a-In–Ga–Zn–O with cation ratio In:Ga:Zn = 1:1:2, In atom (with a share of the trapped electrons; neighbours O at 2.10, 2.20 and 2.21 Å; nearest metal In at 2.86 Å; 1.7 Å from the defect) at an O vacancy holding one H (charge -1; as H on metal; the missing O was bonded to 1 In, 1 Ga and 2 Zn; nearest metals In at 1.7 Å, In at 2.1 Å, Zn at 2.2 Å, Ga at 2.7 Å and Zn at 3.2 Å) / DFT (r2SCAN) (remark: not checked against measurements; a learned potential made the glass; metals trap two of the electrons, and in HSE06 such forms are almost never as stable as charge +1; includes a lasting rearrangement of the glass; without the cell's charged background, about 0.2 eV higher per unit of positive charge; with the core hole its sign may differ) / initial-state In 1s binding-energy shift (relative to its element's mean in the defect-free film): 0.35 eV / initial-state In 1s binding-energy shift (relative to the same atom without the defect): 0.24 eV
Al<sub>2</sub>O<sub>3</sub> (amorphous) on MoS<sub>2</sub> (monolayer), O dangling bond (backed by one Al) (charge -1; 1.3 Å into the amorphous Al2O3 from the interface; nearest its centre are O at 0.0 Å, Al at 1.7 Å and Al at 1.9 Å) in a stack / PBEsol on HSE06+D3(BJ) geometries (remark: atoms' shifts narrowly missed their lab check; one small model of the interface) / initial-state O 1s binding-energy shift caused by the defect (one atom 3.1 Å from the defect's centre): -0.44 eV / initial-state S 2p binding-energy shift caused by the defect (one atom 3.2 Å from the defect's centre): -0.24 eV / initial-state O 1s binding-energy shift caused by the defect (one atom 3.2 Å from the defect's centre): -0.14 eV / initial-state S 2p binding-energy shift caused by the defect (one atom 3.3 Å from the defect's centre): -0.30 eV / initial-state Al 2p binding-energy shift caused by the defect (one atom 3.3 Å from the defect's centre): -0.40 eV / initial-state S 2p binding-energy shift caused by the defect (one atom 3.5 Å from the defect's centre): -0.21 eV
complexation equilibrium [Ca(H<sub>2</sub>O)<sub>8</sub>]²⁺ + C<sub>3</sub>H<sub>2</sub>O<sub>4</sub>²⁻ ⇌ [Ca(C<sub>3</sub>H<sub>2</sub>O<sub>4</sub>)(H<sub>2</sub>O)<sub>7</sub>] + H<sub>2</sub>O in water, ligand, in any protonation state: malonate / PBE0-D3(BJ)/SMD//B3LYP-D4 with 12 explicit outer waters (remark: the same calculation in ωB97M-V/SMD missed its lab check; the method's mean absolute error on like measurements is 2.2 log units) / log10 of the binding constant at 25 °C: 4.8
gas-phase reaction Ni(Me-amd)2 → Ni(Me-amd) + Me-amd, Me-amd: N,N'-dimethylacetamidinate / ωB97M(2)//PBE0-D3(BJ) (remark: not checked against measurements) / reaction enthalpy at 298 K: 389.4 kJ/mol
H-covered Si(001)-2×1, with one C atom just under the site, reaction H(g) + H* → H2(g) (abstraction by a radical) at a surface Si atom, 2.36 nm² cell / rev-vdW-DF2//r²SCAN+rVV10 (remark: r2SCAN+rVV10 missed its lab check on barriers; no saddle was found) / overall barrier (largest rise from any state to a later one, desorption included): 0.05 eV
the midpoint of the slip by 1/2[1-11] on (110) in a random bcc W0.667Ti0.333 alloy, without segregation / PBEsol on r²SCAN geometries (remark: not checked against measurements) / generalized stacking fault energy: 1245 mJ/m²
NH<sub>2</sub>/NH-terminated amorphous Si<sub>3</sub>N<sub>4</sub> (4.3 NH<sub>2</sub>/nm², 4.3 NH/nm²), reaction [C2F3O2]* + MoO2Cl2 → Cl* + [C2F3O2]MoO2Cl at a full inhibitor layer of CF3COOH (bound by CF3COOH + NH2* → C2O2F3* + NH3; 3.4 per nm²), 10 Pa gas pressure, 1.16 nm² cell / transition-state theory on HSE06-D3(BJ)//r²SCAN+rVV10 (remark: not checked against measurements; its edge-sharing tetrahedra may be unusually reactive; one patch of a glass that a learned potential made; the slab has a lower form; with estimated vibrations) / log10 of the rate constant of the reaction from the adsorbed state in s⁻¹ (400 °C): -3.0
Hf<sub>0.5</sub>Zr<sub>0.5</sub>O<sub>2</sub> (orthorhombic) between TiN(111) contacts, O atom (bonded to 2 Hf at 2.13 to 2.62 Å and 3 Ti at 2.17 to 2.19 Å; 1.3 Å outside the electrode's outer plane that the polarization points away from) in a stack / LAK ΔSCF on r²SCAN geometries (remark: atoms' shifts narrowly missed their lab check; one small model of the interface; the stack's own moments are left out; the shift's zero is unsure by a few tenths of an eV) / core-level O 1s binding-energy shift (relative to the mean line 3 to 5.5 Å from the metal in the orthorhombic Hf0.5Zr0.5O2): -0.11 eV
the gas-phase dissociation SnCl(NMe2) → Sn(NMe2) + Cl / CCSD(T)//ωB97X-D3(BJ) (remark: not checked against measurements) / bond dissociation energy at 0 K: 4.10 eV
reaction 1/2 [RhCl3]2(g) + 3/2 H2(g) → Rh(s) + 3 HCl(g) / CCSD(T) with measured sublimation enthalpies / reaction enthalpy at 298 K: -2.50 eV
TiSi2 [Fddd], free-standing 0.95 nm diameter [100] nanowire, with a the shortest axis and c the longest, 24 atoms per repeat, as Ti8Si16 / PBEsol on rescaled r²SCAN geometries (remark: this method missed its lab check on elements' work functions; partly reconstructed from the ideal cut) / work function: 4.12 eV
gaseous isoprene, name: 2-methyl-1,3-butadiene / ωB97X-D3(BJ) / shortest C-H bond length: 1.094 Å / longest C-H bond length: 1.102 Å / shortest C-C bond length: 1.338 Å / longest C-C bond length: 1.508 Å
gas-phase dissociation SnMe3(SiH3)⁻ → SnMe2(SiH3)⁻ + CH3 / ωB97M-V//ωB97X-D3(BJ) (remark: not checked against measurements; the ion is at best metastable) / dissociation energy at 0 K: 0.72 eV
bare RuAl (110) substrate, surface Ru atom (bonded to 6 Al and 4 Ru, and to C and O of the adsorbate; 0.1 Å above the adsorbate-free surface's top heavy atom) beside intact adsorbed HCHO, adsorption density 1.00 nm⁻² / RPBE ΔSCF on r²SCAN+rVV10 geometries (remark: its lab check passed, but had no case like this; its calibration, in a metal, may not carry over) / core-level Ru 3d5/2 binding energy (from the Fermi level, calibrated to one measured line): 278.99 eV
cubic AlNi [Pm-3m], substitutional Ga impurity at the Ni site / DFT (r2SCAN) (remark: not checked against measurements) / solution energy (against bulk Ga and bulk Ni): 1.82 eV
reaction GeCl<sub>2</sub>(OH)(g) + e⁻ → GeCl<sub>2</sub>⁺(g) + OH(g) + 2e⁻ / ωB97M-V//ωB97X-D3(BJ) (remark: not checked against measurements) / thermochemical threshold energy at 0 K: 12.26 eV
anatase O<sub>2</sub>Ti [I4<sub>1</sub>/amd], substitutional Sb impurity at the Ti site / DD-RSH-CAM (remark: not converged with the cell's size; a charge may not be stable; this method missed its lab check) / transition level above valence band (+1/-1): 4.64 eV / transition level below conduction band (+1/-1): 0.02 eV
otherwise H-passivated Si(001)-2×1 surface, reaction C2H2(g) → C2H2* (addition to dangling bonds; one C atom bonds to each site) at the two atoms of one dimer (bare Ge and bare Ge), cell cross-section 2.36 nm² parallel to the surface / transition-state theory on RPBE//r²SCAN+rVV10 (remark: r2SCAN+rVV10 missed its lab check on barriers) / log10 of the rate of crossing the barrier in s⁻¹ (from the gas at 1 Torr, per free site, 400 °C): 1.0 / log10 of the rate of crossing the barrier in s⁻¹ (from the gas at 1 Torr, per free site, 600 °C): 1.5 / log10 of the rate of crossing the barrier in s⁻¹ (from the gas at 1 Torr, per free site, 800 °C): 1.8 / log10 of the rate of crossing the barrier in s⁻¹ (from the gas at 1 Torr, per free site, 1000 °C): 2.0
diamond cubic Si [Fd-3m], Ga at a substitutional site complexed with Ga at a substitutional site, charge state -1, total spin 1/2, approximate point group D3d (-3m) / DD-PBE0 on HSE06 geometries / net spin on all the Ga atoms: 0.46 electrons / net spin on all the Si atoms: 0.55 electrons
reaction Ni(iPr-amd)2(g) + 2/3 Si3H8(g) → NiSi2(s) + 2 CH3CH(CH3)NC(CH3)NC(CH3)CH3(g) + 11/3 H2(g), iPr-amd: N,N'-diisopropylacetamidinate / r²SCAN+rVV10//rev-vdW-DF2 (remark: this method missed its lab check, putting depositions too far uphill) / electronic reaction energy: -0.51 eV / reaction free energy with each gas at 1 bar (200 °C): -3.50 eV / reaction free energy with each gas at 1 bar (300 °C): -4.03 eV / reaction free energy with each gas at 1 bar (400 °C): -4.56 eV
gaseous SeMeCl, name: chloro(methyl)selenium / B2GP-PLYP-D3(BJ)//ωB97X-D3(BJ) (remark: not checked against measurements; spin-contaminated) / anion vertical detachment energy: 2.87 eV
a-In–Ga–Zn–O with cation ratio In:Ga:Zn = 1:4:1, O atom (neighbours Ga at 1.86 Å (which has 4 O), Ga at 1.92 Å (3 O), Ga at 1.92 Å (4 O); 2.67 Å from the defect) at an O vacancy (charge +1; the missing O was bonded to 1 In and 2 Ga; nearest metals In at 1.4 Å, Ga at 1.8 Å, Ga at 3.2 Å, Ga at 3.3 Å and Ga at 3.4 Å) / HSE06 on r²SCAN geometries (remark: not checked against measurements; a learned potential made the glass; this form is never the stable one in HSE06) / isotropic ¹⁷O hyperfine coupling: -47.9 MHz / principal ¹⁷O hyperfine value (smallest in size): -36.8 MHz / principal ¹⁷O hyperfine value (middle in size): -37.1 MHz / principal ¹⁷O hyperfine value (largest in size): -69.9 MHz
borophosphosilicate glass with three B and two P to 14 Si (modelled as Si28B6P4O75), reaction P=O + H2O → P(OH)-OH of one molecule with one P=O bond, at one 1.45 Å bond picked as typical, with the attacked P bonded to O at 1.45, O at 1.56, O at 1.57 and O at 1.61 Å, and the double bond's O to 1 P / rev-vdW-DF2 on r²SCAN+rVV10 geometries (remark: barely checked against measurements; the glass is a bond-switching model; probably about 0.2 eV too low, to judge by coupled cluster on molecules) / transition-state energy (relative to the free gas and the empty glass): 0.79 eV / activation barrier (from the molecule's lowest state beside the bond): 1.36 eV
oxidation of the Ge–Si bond in the SiGe cluster model Ge(SiH<sub>3</sub>)(OH)<sub>2</sub>-SiH<sub>3</sub> by H<sub>2</sub>O<sub>2</sub> in aqueous solution, 6 additional explicit water molecules, 1 M etchant, stepwise oxidation / r²SCAN-D4/SMD//B3LYP-D4 (remark: this method missed its lab check; no saddle was found, so a constrained structure stands in for it) / Gibbs energy of the second transition state relative to the separated reactants (Ge-Si breaks, 25 °C): 59.0 kJ/mol
single gas-phase pair of neutral Se and Ir atoms, state: lowest found, energy reference: free atoms / scalar-relativistic ωB97M-V (remark: not checked against measurements) / interaction energy (0.8 Å apart): 539.8 eV / interaction energy (0.9 Å apart): 331.9 eV / interaction energy (1 Å apart): 206.7 eV
a-In–Ga–Zn–O with cation ratio In:Ga:Zn = 1:2:1, H on metal at an O vacancy holding two H (charge +2) / HSE06 on r²SCAN geometries (remark: such values missed their lab check, which had only other elements; a learned potential made the glass; some sites include a lasting rearrangement of the glass) / size of the quadrupole coupling C_Q of ²H (mean over 4 sites): 0.058 MHz / size of the quadrupole coupling C_Q of ²H (lowest of 4 sites): 0.047 MHz / size of the quadrupole coupling C_Q of ²H (highest of 4 sites): 0.079 MHz / scatter (1σ) of the size of the quadrupole coupling C_Q of ²H (over 4 sites): 0.015 MHz
amorphous In-Ga-Zn oxide (In:Ga:Zn = 1:3:6), Zn atom (bonded to 4 O; 2.18 Å from the defect) at an O vacancy holding one H (charge +1; as H on metal; the missing O was bonded to 2 In, 1 Ga and 1 Zn; nearest metals In at 1.8 Å, Zn at 2.2 Å, Ga at 2.2 Å, In at 2.5 Å and Zn at 3.4 Å) / DFT (r2SCAN) (remark: not checked against measurements; a learned potential made the glass; includes a lasting rearrangement of the glass; without the cell's charged background, about 0.2 eV higher per unit of positive charge; with the core hole its sign may differ) / initial-state Zn 1s binding-energy shift (relative to its element's mean in the defect-free film): -0.23 eV / initial-state Zn 1s binding-energy shift (relative to the same atom without the defect): 0.08 eV
single gas-phase pair of neutral Mo and Ir atoms, state: lowest found, energy reference: free atoms / scalar-relativistic LDA (remark: not checked against measurements) / interaction energy (0.35 Å apart): 10765.2 eV / interaction energy (0.4 Å apart): 7383.7 eV / interaction energy (0.45 Å apart): 5143.2 eV / interaction energy (0.5 Å apart): 3634.2 eV / interaction energy (0.6 Å apart): 1953.4 eV / interaction energy (0.7 Å apart): 1122.8 eV
abstraction PtF<sub>6</sub>(g) + CH<sub>3</sub>(g) → PtF<sub>5</sub>(g) + CH<sub>3</sub>F(g) / r²SCAN-D4//ωB97X-D3(BJ) (remark: the same calculation in ωB97M-V missed its lab check on transition metals' reaction enthalpies; strong spin-orbit coupling is left out) / reaction enthalpy at 298 K: -182.9 kJ/mol
Ca-doped polar orthorhombic Hf<sub>0.5</sub>Zr<sub>0.5</sub>O<sub>2</sub> (Pca2₁) with Ca on 3.12% of cation sites and charge-compensating vacancies on 1.56% of O sites, unstressed, one Zr<sub>16</sub>Hf<sub>15</sub>CaO<sub>63</sub> special quasi-random structure, single-domain, long axis labelled 1, positive 3 along the polarization relative to the fluorite parent phase / DFT (r2SCAN) (remark: not checked against measurements) / piezoelectric constant e33: -1.21 C/m² / piezoelectric constant e31: -1.55 C/m² / piezoelectric constant e32: -1.60 C/m² / piezoelectric constant e15: -0.25 C/m² / piezoelectric constant e24: 0.64 C/m²
amorphous In-Zn mixed oxide with a molar In-to-Zn ratio of 1:3, H atom (neighbours Zn at 1.69 Å (which has 3 O), Zn at 1.79 Å (3 O); nearest O at 2.84 and 2.84 Å) at an O vacancy holding one H (charge +1; as H on metal; the missing O was bonded to 1 In and 3 Zn; nearest metals Zn at 1.9 Å, Zn at 2.0 Å, In at 2.3 Å, Zn at 2.4 Å and Zn at 3.1 Å) / LAK on r²SCAN geometries (remark: such values missed their lab check, which had only other elements; a learned potential made the glass; the sign means little, as η is near 1) / quadrupole coupling C_Q of ²H: 0.036 MHz / field-gradient asymmetry η: 0.97
the gas-phase dissociative electron attachment e⁻ + SeOF2 → SeF2⁻ + O / PBE0-D3(BJ)//ωB97X-D3(BJ) (remark: not checked against measurements) / thermochemical threshold energy at 0 K: 2.31 eV